1. PdCu4Zn (C2/m): DFT (r2SCAN) density of states at the Fermi level 0.25 per eV per atom
2. YMgSn (P-62m): DFT (r2SCAN) density of states at the Fermi level 0.46 per eV per atom
3. Yb₂Ru₃Ga₁₀ (P4/mbm): DFT (r2SCAN) density of states at the Fermi level 0.71 per eV per atom
4. NiRh₄Cu (P4/mmm): DFT (r2SCAN) density of states at the Fermi level 1.30 per eV per atom